Calculated properties

* gas-phase reaction GeH3(NCO) → GeH3 + NCO: PBE0-D3(BJ) (remark: not checked against measurements) bond-breaking enthalpy at 298 K 400.5 kJ mol⁻¹, ΔS of reaction at T = 298 K and p = 1 bar 143 J/(mol K)
* TiSi₂ (titanium disilicide) (space group Fddd, No. 70), freestanding 2.98 nm (001) film, 14-atomic-layer slab, axes chosen so that a < b < c, current in the [11̄0] direction at 300 K, from atomic-sphere projections: r2SCAN meta-GGA fraction of the ballistic conductance carried by surface states (more than 75% of their weight within 5 Å of the surface) 10 %